- Mg5Zr3Ta (Imm2): AM05 (remark: doubtful: it includes the strain energy of another functional's geometry) formation energy referenced to the I4/mmm phases of Mg5Zr4 and Mg5Ta4 11.50 meV per atom
- Mg5ZrTa3 (Imm2): AM05 (remark: doubtful: it includes the strain energy of another functional's geometry) formation energy referenced to the I4/mmm phases of Mg5Zr4 and Mg5Ta4 5.172 meV per atom